First-principles data

Within GGA-PBE, ZnPdIr2B2 in Cc is found to have a mean distance from Zn to its 3 nearest neighbours of 2.537 Å.
Within r²SCAN, HfZnO3 in R3c (remark: doubtful) is found to have a mean distance from Zn to its 3 nearest neighbours of 1.995 Å.